Calculated properties

We ran rev-vdW-DF2 on the reaction Ru(CO)5* + O* → Ru(CO)4* + CO2* on Ru(0001) precovered with 5.0 O per nm² (1.59 nm² cell) (remark: the barrier may be far too high, as the path may not begin at the reactant's lowest pose) and found that its transition-state Ru–C bond length for the bond being broken is 2.15 angstrom, its d(C–O) at the transition state for the incipient bond is 1.78 angstrom, its modulus of the imaginary harmonic frequency of the transition structure on a rigid slab is 452 cm^-1, its Bader charge on the adsorbate in the transition state (net) is -1.31 e and its zero-point energy correction to the forward activation energy is 0.01 eV.
When the reaction Ru(chd)* → Ru* + chd* on Al/Ru-terminated RuAl(110) (chd: 1,3-cyclohexadiene) is calculated with rev-vdW-DF2, the transition-state Ru–C bond length for the bond being broken is 2.86 angstrom, the modulus of the imaginary harmonic frequency of the transition structure on a rigid slab is 49 cm^-1, the Bader charge on the adsorbate in the transition state (net) is -0.97 e and the zero-point energy correction to the forward activation energy is -0.07 eV.